DFT results

* amorphous SiO2 with 4.1 OH per nm², tetrakis(dimethylamido)hafnium adsorbed on a full inhibitor layer of benzotriazole (bound by benzotriazole + OH* → C6H4N3* + H2O; 2.1 per nm²), 1.45 nm² cell: transition-state theory on r2SCAN+rVV10 (remark: not checked against measurements; one patch of a glass that a learned potential made; the slab has a lower form; with estimated vibrations) E$_{a}$(molecular desorption, 250 °C) in the Arrhenius rate law 0.75 eV, base-10 logarithm of the Arrhenius A factor for non-dissociative desorption in s⁻¹ at 250 °C 19.1, log10 of the molecular desorption rate constant in s⁻¹ at 150 °C 10.2, log10 of the molecular desorption rate constant in s⁻¹ at 250 °C 11.9, log10 of the molecular desorption rate constant in s⁻¹ at 350 °C 13.0
* NH$_{2}$/NH-terminated amorphous Si$_{3}$N$_{4}$ (4.3 NH$_{2}$/nm², 4.3 NH/nm²), bis(ethylbenzene)molybdenum adsorbed, 1.16 nm² cell: transition-state theory on HSE06-D3(BJ)//r2SCAN+rVV10 (remark: not checked against measurements; a structure isn't fully relaxed; crowded by its periodic images; one patch of a glass that a learned potential made; the slab has a lower form) E$_{a}$(molecular desorption, 250 °C) in the Arrhenius rate law 1.06 eV, log10 of the molecular desorption rate constant in s⁻¹ at 150 °C 5.3, log10 of the molecular desorption rate constant in s⁻¹ at 250 °C 7.7, log10 of the molecular desorption rate constant in s⁻¹ at 350 °C 9.3, log10 of the molecular desorption rate constant in s⁻¹ at 450 °C 10.5